Calculated properties

r2SCAN+rVV10 gives La$_{6}$BiP$_{2}$Se$_{3}$ in C2/m, No. 12 a real part ε$_{1}$ of the complex permittivity for 633 nm light of 6.3 and an ε″(633 nm) of 2.7.
DFT (r2SCAN) predicts that HfPtZn$_{2}$ in Cmcm, No. 63 has a real part ε$_{1}$ of the complex permittivity for 633 nm light of -6.1 and an ε″(633 nm) of 22.
DFT (r2SCAN) predicts that LaPtAl$_{6}$ in P4/mmm, No. 123 has a real part ε$_{1}$ of the complex permittivity for 633 nm light of 1.6 and an ε″(633 nm) of 23.
DFT (r2SCAN) gives Y$_{3}$Pd$_{2}$Ag in P4/mmm, No. 123 a real part ε$_{1}$ of the complex permittivity for 633 nm light of -6.0 and an ε″(633 nm) of 7.4.
DFT (r2SCAN) gives Hf8C4N in R-3m a real part ε$_{1}$ of the complex permittivity for 633 nm light of 3.6 and an ε″(633 nm) of 15.
DFT (r2SCAN) gives LaMgZn$_{2}$Si$_{2}$ in P$\bar{3}$m1, No. 164 a real part ε$_{1}$ of the complex permittivity for 633 nm light of 3.3 and an ε″(633 nm) of 23.
DFT (r2SCAN) gives VCr$_{2}$Mn in Immm, No. 71 a real part ε$_{1}$ of the complex permittivity for 633 nm light of 10 and an ε″(633 nm) of 28.
DFT (r2SCAN) predicts that PrCo2B2 in I4/mmm has a real part ε$_{1}$ of the complex permittivity for 633 nm light of 2.8 and an ε″(633 nm) of 18.
DFT (r2SCAN) gives Sr$_{2}$Pd$_{3}$Ga$_{4}$Ge in P$\bar{4}$m2, No. 115 a real part ε$_{1}$ of the complex permittivity for 633 nm light of -12 and an ε″(633 nm) of 17.
DFT (r2SCAN) gives CaMgGa$_{3}$ in Cmcm, No. 63 a real part ε$_{1}$ of the complex permittivity for 633 nm light of -0.14 and an ε″(633 nm) of 20.
DFT (r2SCAN) predicts that ZrRh$_{4}$Zn$_{2}$Al in P4/mmm, No. 123 has a real part ε$_{1}$ of the complex permittivity for 633 nm light of 8.9 and an ε″(633 nm) of 19.
DFT (r2SCAN) gives CaAg$_{3}$Al$_{5}$ in Cmcm, No. 63 a real part ε$_{1}$ of the complex permittivity for 633 nm light of -7.4 and an ε″(633 nm) of 29.